binary-encounter-Bethe (BEB) theory on Hartree-Fock orbitals with an ωB97M-V threshold predicts that gaseous CoCl2(NH3) (name: amminedichlorocobalt) (remark: not checked against measurements; Hartree-Fock's electronic state may differ from DFT's) has a total electron-impact ionization cross section at 70 eV of 12.2 Å², a total electron-impact ionization cross section at 100 eV of 11.9 Å², a total electron-impact ionization cross section at 200 eV of 9.72 Å², a total electron-impact ionization cross section at 500 eV of 5.92 Å² and a total electron-impact ionization cross section at 1000 eV of 3.67 Å².

binary-encounter-Bethe (BEB) theory on Hartree-Fock orbitals with an ωB97M-V threshold predicts that gaseous P(O)H2 (name: dihydridooxophosphorus) (remark: not checked against measurements) has a total electron-impact ionization cross section at 70 eV of 5.13 Å², a total electron-impact ionization cross section at 100 eV of 5.05 Å², a total electron-impact ionization cross section at 200 eV of 4.08 Å², a total electron-impact ionization cross section at 500 eV of 2.42 Å² and a total electron-impact ionization cross section at 1000 eV of 1.47 Å².

binary-encounter-Bethe (BEB) theory on Hartree-Fock orbitals with an ωB97M-V threshold predicts that gaseous Ru(OAc)3 (name: tris(acetato)ruthenium) (remark: not checked against measurements; its ionization threshold is unsure; Hartree-Fock's electronic state may differ from DFT's) has a total electron-impact ionization cross section at 70 eV of 23.8 Å², a total electron-impact ionization cross section at 100 eV of 24.4 Å², a total electron-impact ionization cross section at 200 eV of 20.9 Å², a total electron-impact ionization cross section at 500 eV of 13.0 Å² and a total electron-impact ionization cross section at 1000 eV of 8.07 Å².

binary-encounter-Bethe (BEB) theory on Hartree-Fock orbitals with an ωB97M-V threshold gives gaseous Ir(PF3) (name: (trifluorophosphine)iridium) (remark: not checked against measurements; Hartree-Fock's electronic state may differ from DFT's) a total electron-impact ionization cross section at 70 eV of 11.2 Å², a total electron-impact ionization cross section at 100 eV of 11.3 Å², a total electron-impact ionization cross section at 200 eV of 9.68 Å², a total electron-impact ionization cross section at 500 eV of 6.09 Å² and a total electron-impact ionization cross section at 1000 eV of 3.80 Å².

binary-encounter-Bethe (BEB) theory on Hartree-Fock orbitals with an ωB97M-V threshold predicts that gaseous As(SiH3) (name: (silyl)arsenic) (remark: not checked against measurements) has a total electron-impact ionization cross section at 70 eV of 8.69 Å², a total electron-impact ionization cross section at 100 eV of 7.91 Å², a total electron-impact ionization cross section at 200 eV of 5.70 Å², a total electron-impact ionization cross section at 500 eV of 3.10 Å² and a total electron-impact ionization cross section at 1000 eV of 1.82 Å².